At the r2SCAN meta-GGA level, TaOsSi (space group Pnma) shows a shear modulus of 125 GPa and a Young's modulus of 326 GPa.

At the r2SCAN meta-GGA level, Co3ZnN (space group Pm-3m) shows a shear modulus of 109 GPa and a Young's modulus of 280 GPa.

According to r2SCAN meta-GGA, NiSiP2 (space group P-4m2, No. 115) has a shear modulus of 47 GPa and a Young's modulus of 124 GPa.

According to r2SCAN meta-GGA, tetragonal BaNi2As2 (space group I4/mmm) has a shear modulus of 29 GPa and a Young's modulus of 76 GPa.

According to r2SCAN meta-GGA, NiPdBi2 (space group P-3m1, No. 164) has a shear modulus of 31 GPa and a Young's modulus of 86 GPa.

At the r2SCAN meta-GGA level, LiIrAl2 (space group Fm-3m, No. 225) shows a shear modulus of 68 GPa and a Young's modulus of 177 GPa.

According to r2SCAN meta-GGA, WCoSi (space group Pnma, No. 62) has a shear modulus of 135 GPa and a Young's modulus of 348 GPa.

At the r2SCAN+rVV10 level, Rb3BeCl5 (space group Fm-3m, No. 225) shows a shear modulus of 9 GPa and a Young's modulus of 23 GPa.

According to r2SCAN meta-GGA, Ni6SbTe2 (space group I4mm, No. 107) has a shear modulus of 47 GPa and a Young's modulus of 124 GPa.

According to r2SCAN meta-GGA, Sr2ZnWO6 (space group P21/c) has a shear modulus of 61 GPa and a Young's modulus of 161 GPa.

According to r2SCAN meta-GGA, CoZnGe (space group Imm2) has a shear modulus of 64 GPa and a Young's modulus of 165 GPa.

According to r2SCAN+rVV10, AuGaO2 (space group I41/a, No. 88) has a shear modulus of 25 GPa and a Young's modulus of 67 GPa.